Formula, Symmetry, Method, Softest optical mode frequency at q = 0 (negative if unstable) [cm-1]
Fe2Te3 (iron(III) telluride), "P-31c, No. 163", PET-OMat-S (machine-learned potential), 50.12